magnesium cadmium oxide (MgCd4O5) (I4/mmm)
functional: SevenNet-0 (machine-learned potential)
Voigt–Reuss–Hill shear modulus: 46.84 GPa
Hill-averaged Young's modulus: 125.9 GPa
elastic stiffness coefficient c11: 202.2 GPa
elastic stiffness coefficient c12: 97.03 GPa
elastic stiffness coefficient c13: 105.5 GPa
elastic stiffness coefficient c33: 189.6 GPa

NiSbAs (Pmn2_1)
functional: MACE-MPA-0 (machine-learned potential)
Voigt–Reuss–Hill shear modulus: 43.27 GPa
Hill-averaged Young's modulus: 113.9 GPa
Poisson's ratio νH in the Hill approximation: 0.316
longitudinal sound speed in the polycrystalline material: 4.636 km/s
polycrystalline transverse sound velocity: 2.406 km/s
Debye temperature (elastic): 300.9 K

CsRbH2Cl4 (I422)
functional: PET-OMat-S (machine-learned potential)
Voigt–Reuss–Hill shear modulus: 5.15 GPa
Hill-averaged Young's modulus: 13.33 GPa
elastic stiffness coefficient c11: 17.66 GPa
elastic stiffness coefficient c12: 10.71 GPa
elastic stiffness coefficient c13: 6.37 GPa
elastic stiffness coefficient c33: 16.38 GPa

SnPb5SeTe3S2 (Pm)
functional: PET-OMat-S (machine-learned potential)
Voigt–Reuss–Hill shear modulus: 13.34 GPa
Hill-averaged Young's modulus: 34.35 GPa
highest Γ-point phonon frequency of the simulation cell: 191.8 cm-1
formation energy referenced to the Pm phases of SnPb5SeTe5 and SnPb5SeS5: 29.20 meV atom⁻¹
Poisson's ratio νH in the Hill approximation: 0.288
longitudinal sound speed in the polycrystalline material: 2.519 km/s

silver copper tin telluride (Ag2CuSnTe4) (I-42m)
functional: MACE-MPA-0 (machine-learned potential)
Voigt–Reuss–Hill shear modulus: 10.37 GPa
Hill-averaged Young's modulus: 28.53 GPa
elastic stiffness coefficient c11: 43.97 GPa
elastic stiffness coefficient c12: 33.25 GPa
elastic stiffness coefficient c13: 35.73 GPa
elastic stiffness coefficient c33: 49.53 GPa

palladium gallium arsenide (Pd7GaAs2) (I4/mmm)
functional: MACE-MPA-0 (machine-learned potential)
Voigt–Reuss–Hill shear modulus: 42.76 GPa
Hill-averaged Young's modulus: 116.2 GPa
elastic stiffness coefficient c11: 175.7 GPa
elastic stiffness coefficient c12: 104.0 GPa
elastic stiffness coefficient c13: 122.2 GPa
elastic stiffness coefficient c33: 184.0 GPa

Fe-Pt-Pd compound Fe3Pt2Pd (P4/mmm)
functional: PET-OMat-S (machine-learned potential)
Voigt–Reuss–Hill shear modulus: 131.2 GPa
Hill-averaged Young's modulus: 289.1 GPa
elastic stiffness coefficient c11: 354.1 GPa
elastic stiffness coefficient c12: -20.94 GPa
elastic stiffness coefficient c13: 57.74 GPa
elastic stiffness coefficient c33: 201.4 GPa

BaBeAsH (P3m1)
functional: SevenNet-l3i5 (machine-learned potential)
Voigt–Reuss–Hill shear modulus: 27.30 GPa
Hill-averaged Young's modulus: 70.70 GPa
elastic stiffness coefficient c11: 113.6 GPa
elastic stiffness coefficient c12: 44.50 GPa
elastic stiffness coefficient c13: 37.42 GPa
elastic stiffness coefficient c33: 69.08 GPa